First-principles data

PET-MAD-S 1.6 (machine-learned potential) predicts that AgHg<sub>2</sub>GaS<sub>4</sub> (silver mercury gallium sulfide) in I-42m has a polycrystalline shear modulus in the Voigt-Reuss-Hill approximation of 16.51 GPa, a Hill Young's modulus E<sub>H</sub> of 45.25 GPa, a C11 of 74.79 GPa, a C12 of 53.33 GPa, a C13 of 51.44 GPa and a C33 of 64.57 GPa. HSEsol predicts that intermetallic Ti<sub>3</sub>Ga<sub>3</sub>Al<sub>2</sub> in Pmmm (remark: without LO-TO splitting) has a maximum zone-center phonon frequency (no LO-TO splitting) of 342 1/cm. SevenNet-l3i5+D3(BJ) (machine-learned potential) predicts that Nb<sub>3</sub>TeI<sub>7</sub> in P3m1 has a ΔE<sub>f</sub> of -0.80 eV/atom. SCAN+rVV10 predicts that Cs2Rh2NiS4 in Cmcm has a net spin moment of 0.22 Bohr magnetons per atom.